Simulation summary

Formula	Symmetry	Case	Functional	Remark	Result
wurtzite ZnO	P63mc	S on O's site next to a vacancy of O, charge +2, atom: S with 4 Zn at 2.21 to 2.28 Å, part of the defect	PBEsol ΔSCF on r2SCAN geometries	such values missed their lab check, which had only other elements	core-level S 2p binding-energy shift (relative to S on O's site at charge 0) 0.98 eV
quartz (SiO2)	P3221	O_i-C_Si, charge +1, spin 1/2, about C1 symmetry, nucleus: O with 1 O at 1.33 Å and 1 Si at 1.71 Å, 1.33 Å from the atom with the most spin	DD-PBE0 on HSE06 geometries	-	isotropic ¹⁷O hyperfine coupling a -33.2 MHz; axial ¹⁷O hyperfine coupling b (A∥ = a + 2b) -45.1 MHz; quadrupole coupling eQVzz/h of ¹⁷O -13.4 MHz; net spin on the atom (in its Voronoi cell) 0.223 electrons
low-density non-crystalline InGaZnO4 (mass density 5.24 g/cm³)	-	O atom (bonded to 2 Ga and 1 Zn; 2.94 Å from the defect) at interstitial H (charge -1; as a hydroxyl; nearest metals Ga at 2.5 Å, Zn at 2.5 Å, In at 2.7 Å, Zn at 3.0 Å and In at 3.1 Å)	HSE06 on r2SCAN geometries	such values missed their lab check; a learned potential made the glass; it may ionize in a larger cell; metals trap two of the electrons, and in HSE06 such forms are almost never as stable as charge +1; includes a lasting rearrangement of the glass	quadrupole coupling C_Q of ¹⁷O -4.95 MHz
gas-phase ion-pair formation e⁻ + GaH2(NHMe) → GaH2⁻ + NHMe⁺ (rearranged) + e⁻	-	-	ωB97M-V//ωB97X-D3(BJ)	not checked against measurements	thermochemical threshold energy at 0 K 8.42 eV